DFT results

TlAcI (R-3m), at 600 K by r2SCAN+rVV10 → lattice thermal conductivity 0.95 W m-1 K-1, lattice thermal conductivity κl in the absence of isotopic disorder 0.95 W m-1 K-1, lattice thermal conductivity κL for 100 nm grains 0.77 W m-1 K-1, lattice heat diffusivity 0.91 mm²/s, isochoric heat capacity per unit volume 1.04 MJ/(m³ K), heat-capacity-weighted anharmonic linewidth (% of frequency) 2.8
wurtzite InSb (P63mc), at 300 K by r2SCAN+rVV10 → a-axis lattice thermal conductivity 12 W m-1 K-1, b-direction phonon thermal conductivity kph 12 W m-1 K-1, c-axis lattice thermal conductivity 11 W m-1 K-1; vs observed: InSb (F-43m): thermal conductivity = 0.166 W/(cm K), or 16.6 W/(m K) (298 K); InSb (zincblende, F-43m): thermal conductivity = 18 W/(m K) (298 K)
Ba4Mn3O10 (Cmce), absolute temperature 600 K by r2SCAN+U → lattice thermal conductivity 1.8 W m-1 K-1, lattice thermal conductivity κl in the absence of isotopic disorder 1.8 W m-1 K-1, lattice thermal conductivity κL for 100 nm grains 1.5 W m-1 K-1, lattice heat diffusivity 0.63 mm²/s, isochoric heat capacity per unit volume 2.77 MJ/(m³ K), heat-capacity-weighted anharmonic linewidth (% of frequency) 4.2
La4Ge3S12 (R3c), absolute temperature 300 K by r2SCAN meta-GGA → a-axis lattice thermal conductivity 0.42 W m-1 K-1, b-direction phonon thermal conductivity kph 0.42 W m-1 K-1, c-axis lattice thermal conductivity 0.82 W m-1 K-1
ordered SrSe0.8S0.2 (I4/mmm), absolute temperature 600 K by r2SCAN+rVV10 → a-axis lattice thermal conductivity 5.2 W m-1 K-1, b-direction phonon thermal conductivity kph 5.2 W m-1 K-1, c-axis lattice thermal conductivity 3.8 W m-1 K-1
tellurium trioxide (C2/m), absolute temperature 300 K by r2SCAN+rVV10 → lattice thermal conductivity 38 W m-1 K-1, lattice thermal conductivity κl in the absence of isotopic disorder 40 W m-1 K-1, lattice thermal conductivity κL for 100 nm grains 16 W m-1 K-1, lattice heat diffusivity 18 mm²/s, isochoric heat capacity per unit volume 2.14 MJ/(m³ K), heat-capacity-weighted anharmonic linewidth (% of frequency) 0.64
MnSn2(BO3)2 (C2/m), at 300 K by r2SCAN+U+rVV10 → lattice thermal conductivity 3.3 W m-1 K-1, lattice thermal conductivity κl in the absence of isotopic disorder 3.3 W m-1 K-1, lattice thermal conductivity κL for 100 nm grains 2.5 W m-1 K-1, lattice heat diffusivity 1.5 mm²/s, isochoric heat capacity per unit volume 2.17 MJ/(m³ K), heat-capacity-weighted anharmonic linewidth (% of frequency) 2.8
RbLaSe2 (R-3m), absolute temperature 300 K by r2SCAN+rVV10 → lattice thermal conductivity 3.1 W m-1 K-1, lattice thermal conductivity κl in the absence of isotopic disorder 3.2 W m-1 K-1, lattice thermal conductivity κL for 100 nm grains 2.4 W m-1 K-1, lattice heat diffusivity 2.6 mm²/s, isochoric heat capacity per unit volume 1.20 MJ/(m³ K), heat-capacity-weighted anharmonic linewidth (% of frequency) 1.3
bismuth selenobromide (Pnma), absolute temperature 300 K by r2SCAN+rVV10 → lattice thermal conductivity 1.0 W m-1 K-1, lattice thermal conductivity κl in the absence of isotopic disorder 1.1 W m-1 K-1, lattice thermal conductivity κL for 100 nm grains 0.83 W m-1 K-1, lattice heat diffusivity 0.77 mm²/s, isochoric heat capacity per unit volume 1.36 MJ/(m³ K), heat-capacity-weighted anharmonic linewidth (% of frequency) 3.2
scheelite-type neodymium arsenate, absolute temperature 600 K by r2SCAN meta-GGA → a-axis lattice thermal conductivity 4.7 W m-1 K-1, b-direction phonon thermal conductivity kph 4.7 W m-1 K-1, c-axis lattice thermal conductivity 3.5 W m-1 K-1
α-lithium aluminum hexahydride, absolute temperature 300 K by r2SCAN meta-GGA → lattice thermal conductivity 7.0 W m-1 K-1, lattice thermal conductivity κl in the absence of isotopic disorder 7.0 W m-1 K-1, lattice thermal conductivity κL for 100 nm grains 5.2 W m-1 K-1, lattice heat diffusivity 3.0 mm²/s, isochoric heat capacity per unit volume 2.29 MJ/(m³ K), heat-capacity-weighted anharmonic linewidth (% of frequency) 5.4
Zn2Si2AsP3 (C2), at 300 K by r2SCAN meta-GGA → lattice thermal conductivity 23 W m-1 K-1, lattice thermal conductivity κl in the absence of isotopic disorder 24 W m-1 K-1, lattice thermal conductivity κL for 100 nm grains 6.6 W m-1 K-1, lattice heat diffusivity 13 mm²/s, isochoric heat capacity per unit volume 1.81 MJ/(m³ K), heat-capacity-weighted anharmonic linewidth (% of frequency) 0.71
Sr2CaAlO4F (Fmmm), at 300 K by r2SCAN meta-GGA → lattice thermal conductivity 2.4 W m-1 K-1, lattice thermal conductivity κl in the absence of isotopic disorder 2.4 W m-1 K-1, lattice thermal conductivity κL for 100 nm grains 2.1 W m-1 K-1, lattice heat diffusivity 0.94 mm²/s, isochoric heat capacity per unit volume 2.50 MJ/(m³ K), heat-capacity-weighted anharmonic linewidth (% of frequency) 4.0
K3Y2ScS6 (C2/m), absolute temperature 600 K by r2SCAN+rVV10 → lattice thermal conductivity 2.0 W m-1 K-1, lattice thermal conductivity κl in the absence of isotopic disorder 2.0 W m-1 K-1, lattice thermal conductivity κL for 100 nm grains 1.7 W m-1 K-1, lattice heat diffusivity 1.2 mm²/s, isochoric heat capacity per unit volume 1.65 MJ/(m³ K), heat-capacity-weighted anharmonic linewidth (% of frequency) 3.1
HP-potassium triborate, absolute temperature 300 K by r2SCAN meta-GGA → lattice thermal conductivity 2.9 W m-1 K-1, lattice thermal conductivity κl in the absence of isotopic disorder 2.9 W m-1 K-1, lattice thermal conductivity κL for 100 nm grains 2.6 W m-1 K-1, lattice heat diffusivity 1.3 mm²/s, isochoric heat capacity per unit volume 2.15 MJ/(m³ K), heat-capacity-weighted anharmonic linewidth (% of frequency) 2.5
RbYTe2 (P63/mmc), absolute temperature 300 K by r2SCAN+rVV10 → lattice thermal conductivity 2.7 W m-1 K-1, lattice thermal conductivity κl in the absence of isotopic disorder 2.8 W m-1 K-1, lattice thermal conductivity κL for 100 nm grains 2.0 W m-1 K-1, lattice heat diffusivity 2.5 mm²/s, isochoric heat capacity per unit volume 1.10 MJ/(m³ K), heat-capacity-weighted anharmonic linewidth (% of frequency) 1.4
Bi7O5F11 (C2), at 300 K by r2SCAN meta-GGA → a-axis lattice thermal conductivity 1.1 W m-1 K-1, b-direction phonon thermal conductivity kph 0.99 W m-1 K-1, c-axis lattice thermal conductivity 1.5 W m-1 K-1
CoAs2O6 (P-31m), at 600 K by r2SCAN+U → lattice thermal conductivity 9.0 W m-1 K-1, lattice thermal conductivity κl in the absence of isotopic disorder 9.0 W m-1 K-1, lattice thermal conductivity κL for 100 nm grains 6.8 W m-1 K-1, lattice heat diffusivity 2.4 mm²/s, isochoric heat capacity per unit volume 3.74 MJ/(m³ K), heat-capacity-weighted anharmonic linewidth (% of frequency) 2.0
Zn2SnO4 (Cmmm), at 600 K by r2SCAN meta-GGA → a-axis lattice thermal conductivity 5.4 W m-1 K-1, b-direction phonon thermal conductivity kph 4.3 W m-1 K-1, c-axis lattice thermal conductivity 7.9 W m-1 K-1
Gd3InO6 (R-3), absolute temperature 600 K by r2SCAN meta-GGA → a-axis lattice thermal conductivity 5.4 W m-1 K-1, b-direction phonon thermal conductivity kph 5.4 W m-1 K-1, c-axis lattice thermal conductivity 4.7 W m-1 K-1
BeZnSn2As4 (I-42m), at 600 K by r2SCAN meta-GGA → lattice thermal conductivity 8.9 W m-1 K-1, lattice thermal conductivity κl in the absence of isotopic disorder 9.1 W m-1 K-1, lattice thermal conductivity κL for 100 nm grains 4.5 W m-1 K-1, lattice heat diffusivity 5.2 mm²/s, isochoric heat capacity per unit volume 1.70 MJ/(m³ K), heat-capacity-weighted anharmonic linewidth (% of frequency) 1.5
Mn2CoGa (Imm2), at 600 K by r2SCAN meta-GGA (remark: metallic, and in good metals electrons carry most of the heat; the lattice part leaves out scattering by electrons, so may be too high) → a-axis lattice thermal conductivity 7.9 W m-1 K-1, b-direction phonon thermal conductivity kph 7.1 W m-1 K-1, c-axis lattice thermal conductivity 6.0 W m-1 K-1
TaMnFeSn (F-43m), absolute temperature 600 K by r2SCAN meta-GGA → lattice thermal conductivity 5.5 W m-1 K-1, lattice thermal conductivity κl in the absence of isotopic disorder 5.6 W m-1 K-1, lattice thermal conductivity κL for 100 nm grains 4.4 W m-1 K-1, lattice heat diffusivity 2.1 mm²/s, isochoric heat capacity per unit volume 2.68 MJ/(m³ K), heat-capacity-weighted anharmonic linewidth (% of frequency) 1.4
BaZnGeSe4 (Ama2), absolute temperature 600 K by r2SCAN+rVV10 → lattice thermal conductivity 0.99 W m-1 K-1, lattice thermal conductivity κl in the absence of isotopic disorder 0.99 W m-1 K-1, lattice thermal conductivity κL for 100 nm grains 0.79 W m-1 K-1, lattice heat diffusivity 0.69 mm²/s, isochoric heat capacity per unit volume 1.43 MJ/(m³ K), heat-capacity-weighted anharmonic linewidth (% of frequency) 4.1